Simulation summary

crystal; space group; system; theory; remark; magnetization M [μB/atom]
MoCo3Pt4; I4/mmm; -; GGA-PBEsol; doubtful: two programs disagree under PBEsol; 0.63
Ag3Mn3VS8; R-3m; -0.75% biaxial strain in the (0001) plane; HSE06; -; 0.87
VMn3Se6; R-3; -0.8% biaxial strain in the (0001) plane; GGA-PBEsol; -; 0.89
TaTi2S2Se4; Cm; on the lattice of TaSn2S2Se4; r2SCAN+D3(BJ); -; 0.11